DFT results

According to BEEF-vdW, a (110)-oriented MgRhCuSn surface [F-43m] (11.1 Å thick film) (remark: doubtful: it includes the strain energy of another functional's geometry) has a surface energy σ of 0.92 J/m².

At the HSEsol level, the (100) surface of TiTa8 [I4/mmm] (9.8 Å film) (remark: doubtful: it includes the strain energy of another functional's geometry) shows a surface energy σ of 2.74 J/m².

In the lab, Pt (phase not stated) shows a mean surface energy of 2.28 J/m² (at melting point). At the DFT (LDA) level, a (110)-oriented Pt surface [I4/mmm] (11.9 Å thick film) (remark: doubtful: it includes the strain energy of another functional's geometry) shows a surface energy σ of 1.88 J/m².

According to PET-OMat-S (machine-learned potential), a (110)-oriented HfS surface [I41md] (17.9 Å thick film) has a surface energy σ of 1.43 J/m².

At the DFT (LDA) level, a (100)-oriented Hf2PdGe2 surface [P4/mbm] (13.1 Å thick film) (remark: doubtful: it includes the strain energy of another functional's geometry) shows a surface energy σ of 2.14 J/m².

At the SevenNet-l3i5 (machine-learned potential) level, a (100)-oriented Co2PtNi8 surface [C2/m] (12.3 Å thick film) shows a surface energy σ of 2.62 J/m².

At the DFT-PBEsol level, a (11-20)-oriented Na2Li2CaBi2 surface [R-3m] (9.9 Å thick film) shows a surface energy σ of 0.47 J/m².

According to hybrid DFT (HSE06), a (11-20)-oriented ordered SnS0.2Te0.8 surface [R-3m] (8.8 Å thick film) (remark: doubtful: it includes the strain energy of another functional's geometry) has a surface energy σ of 0.15 J/m².

According to r2SCAN+D3(BJ)-ATM, a (11-20)-oriented SrIn2P2 surface [R-3m] (6.1 Å thick film) has a surface energy σ of 0.96 J/m².

According to HSEsol, a (11-20)-oriented Sr2PdCuAs2 surface [P-6m2] (6.3 Å thick film) (remark: doubtful: it includes the strain energy of another functional's geometry) has a surface energy σ of 1.07 J/m².

According to SevenNet-l3i5 (machine-learned potential), the (11-20) surface of SrMgNiGa [R3m] (4.2 Å film) has a surface energy σ of 0.51 J/m².

At the hybrid DFT (HSE06) level, the (10-10) surface of Sc4RhPd2Au [R-3m] (5.3 Å film) (remark: doubtful: it includes the strain energy of another functional's geometry) shows a surface energy σ of 1.41 J/m².

According to DFT-PBEsol, a (100)-oriented Ti2PdNi2 surface [P4/mbm] (10.1 Å thick film) has a surface energy σ of 2.44 J/m².

According to rev-vdW-DF2, a (100)-oriented RuCuAl4 surface [P4/nbm] (11.9 Å thick film) (remark: doubtful: it includes the strain energy of another functional's geometry) has a surface energy σ of 1.72 J/m².

According to mBEEF, a (010)-oriented Ga2Al3PAs4 surface [Imm2] (8.0 Å thick film) (remark: doubtful: it includes the strain energy of another functional's geometry) has a surface energy σ of 0.78 J/m².

According to DFT (LDA), a (10-10)-oriented In5Bi surface [R32] (9.9 Å thick film) (remark: doubtful: it includes the strain energy of another functional's geometry) has a surface energy σ of 0.47 J/m².